Calculated properties

At the SevenNet-l3i5 (machine-learned potential) level, ScTaIn₂As₂ (F222, #22) (+2.25% biaxial strain in the (001) plane) shows a strain energy of 8.867 meV per atom and an average of the two in-plane principal stresses (tension taken as positive) of 3.100 GPa.
According to SCAN, Mg₄HfSiO₈ (C2/m, #12) (-1% uniaxial strain along [010]) has a strain energy of 0.673 meV per atom and a uniaxial stress σ (positive in tension) of -1.877 GPa.
At the PET-OMat-S (machine-learned potential) level, tetragonal perovskite PbTiO₃ (+2% biaxial strain in the (001) plane) (remark: doubtful: it relaxed to a cell whose proportions differ from the given one's by over 8%) shows a strain energy of 5.201 meV per atom and an average of the two in-plane principal stresses (tension taken as positive) of 2.802 GPa.
According to DFT (PBEsol), MgScGaO₄ (R3m, #160) (+1% uniaxial strain along [0001]) has a strain energy of 0.530 meV per atom and a uniaxial stress σ (positive in tension) of 1.706 GPa.
At the GFN1-xTB (tight binding) level, GaAl₃P₃As (Cm, #8) (+2% biaxial strain in the (001) plane) shows a strain energy of 6.027 meV per atom and an average of the two in-plane principal stresses (tension taken as positive) of 2.160 GPa.
According to SevenNet-0+D3(BJ) (machine-learned potential), 24R-SiC (+1.2% shear strain between [0001] and [1-100]) has a strain energy of 0.493 meV per atom and a stress in shear of 1.281 GPa.
At the r2SCAN meta-GGA level, cubic K₃Bi (+2% uniaxial strain along [110]) shows a strain energy of 0.823 meV per atom and a uniaxial stress σ (positive in tension) of 0.342 GPa.
At the SevenNet-l3i5 (machine-learned potential) level, Cd₃Zn₅S₈ (P3m1, #156) (+3% uniaxial strain along [1-100]) shows a strain energy of 3.650 meV per atom and a uniaxial stress σ (positive in tension) of 1.765 GPa.
At the DFT (PBEsol) level, SrSi₆N₈ (Imm2, #44) (-4.5% uniaxial strain along [001], other dimensions held) shows a strain energy of 27.10 meV per atom and a uniaxial stress σ (positive in tension) of -16.35 GPa.
At the GFN1-xTB (tight binding) level, 2H-WSSe (+3% shear strain between [1-100] and [11-20]) shows a strain energy of 4.141 meV per atom and a stress in shear of 2.494 GPa.
At the MACE-MPA-0 (machine-learned potential) level, CoNi₃Si₄ (R3, #146) (-2% biaxial strain in the (0001) plane) shows a strain energy of 9.182 meV per atom and an average of the two in-plane principal stresses (tension taken as positive) of -6.889 GPa.
According to EAM (force field), Ta₂MoCo₉ (R3m, #160) (-0.8% biaxial strain in the (0001) plane) has a strain energy of 1.864 meV per atom and an average of the two in-plane principal stresses (tension taken as positive) of -3.112 GPa.
At the GFN1-xTB (tight binding) level, beta-Sn (I4₁/amd, #141) (+3% biaxial strain in the (001) plane, other dimensions held) shows a strain energy of 31.19 meV per atom and an average of the two in-plane principal stresses (tension taken as positive) of 6.805 GPa.
According to non-SCC DFTB (tight binding), β-tridymite SiO₂ (P6₃/mmc, #194) (+1.2% biaxial strain in the (0001) plane) has a strain energy of 4.269 meV per atom and an average of the two in-plane principal stresses (tension taken as positive) of 3.492 GPa.
According to GFN1-xTB (tight binding), Ga₂AlP₃ (P3m1, #156) (+1% biaxial strain in the (11-20) plane) has a strain energy of 1.919 meV per atom and an average of the two in-plane principal stresses (tension taken as positive) of 1.383 GPa.
At the DFT (PBE) level, rhombohedral BaTiO₃ (+2% uniaxial strain along [0001], other dimensions held) shows a strain energy of 2.792 meV per atom and a uniaxial stress σ (positive in tension) of 3.519 GPa.
At the PBE+D3(BJ) level, In₃GaSe₄ (P3m1, #156) (+3.6% shear strain between [1-100] and [0001]) shows a strain energy of 0.921 meV per atom and a stress in shear of 0.271 GPa.
According to DFT-LDA, HfZr2S6 (P-3m1) (-3.6% biaxial strain in the (10-10) plane, other dimensions held) has a strain energy of 39.76 meV per atom and an average of the two in-plane principal stresses (tension taken as positive) of -10.49 GPa.
At the DFT (PBEsol) level, Pb3CdTe4 (Imma) (-1.6% biaxial strain in the (100) plane) shows a strain energy of 7.321 meV per atom and an average of the two in-plane principal stresses (tension taken as positive) of -2.333 GPa.
According to PET-OMat-S (machine-learned potential), InGa2Al2N5 (R3m) (-1.6% biaxial strain in the (11-20) plane) has a strain energy of 7.333 meV per atom and an average of the two in-plane principal stresses (tension taken as positive) of -6.083 GPa.
At the GFN1-xTB (tight binding) level, Pb₃CdSe₂Te₂ (R3m, #160) (+0.75% shear strain between [11-20] and [1-100]) shows a strain energy of 0.142 meV per atom and a stress in shear of 0.212 GPa.
At the PET-OMAD-S (machine-learned potential) level, TiSi₂TaC₄ (P3m1, #156) (+0.8% biaxial strain in the (11-20) plane) shows a strain energy of 1.871 meV per atom and an average of the two in-plane principal stresses (tension taken as positive) of 3.107 GPa.
At the CHGNet 0.3.0 (machine-learned potential) level, Ti2NbMoS8 (C2/m) (+1% biaxial strain in the (100) plane) shows a strain energy of 0.837 meV per atom and an average of the two in-plane principal stresses (tension taken as positive) of 0.732 GPa.
According to MACE-MPA-0 (machine-learned potential), Li₄BaMgSi₂ (Pmm2, #25) (-2.4% biaxial strain in the (100) plane) (remark: doubtful: it relaxed to a cell whose proportions differ from the given one's by over 8%) has a strain energy of 3.843 meV per atom and an average of the two in-plane principal stresses (tension taken as positive) of -1.293 GPa.
At the PET-OMAD-S (machine-learned potential) level, MgZnO2 (R-3m) (+2% uniaxial strain along [1-100], other dimensions held) shows a strain energy of 3.572 meV per atom and a uniaxial stress σ (positive in tension) of 5.743 GPa.
According to SevenNet-0+D3(BJ) (machine-learned potential), CdZn₃S₂Se₂ (Cmm2, #35) (+0.8% biaxial strain in the (100) plane) has a strain energy of 0.931 meV per atom and an average of the two in-plane principal stresses (tension taken as positive) of 0.830 GPa.
At the rigid-ion Morse (force field) level, tetragonal SrSnO3 (I4/mcm) (+3% biaxial strain in the (100) plane, other dimensions held) shows a strain energy of 25.28 meV per atom and an average of the two in-plane principal stresses (tension taken as positive) of 9.344 GPa.
According to DFT (PBEsol), mohite (Cu₂SnS₃) (+1% biaxial strain in the (001) plane) has a strain energy of 1.568 meV per atom and an average of the two in-plane principal stresses (tension taken as positive) of 1.392 GPa.
At the PET-OMat-S (machine-learned potential) level, TiTa₂NbO₈ (Immm, #71) (+1% uniaxial strain along [100]) shows a strain energy of 0.621 meV per atom and a uniaxial stress σ (positive in tension) of 1.656 GPa.
At the SevenNet-l3i5 (machine-learned potential) level, Mn₃CoNi₈ (P4/mmm, #123) (+3.38% shear strain between [001] and [100]) shows a strain energy of 4.375 meV per atom and a stress in shear of 3.683 GPa.
At the DFT (PBE) level, Al₂CTe (R3m, #160) (+1.5% shear strain between [1-100] and [0001]) shows a strain energy of 0.309 meV per atom and a stress in shear of 0.333 GPa.
At the DFT (PBE) level, GaBAsSb (Pmm2) (+1.5% uniaxial strain along [100]) shows a strain energy of 1.631 meV per atom and a uniaxial stress σ (positive in tension) of 1.699 GPa.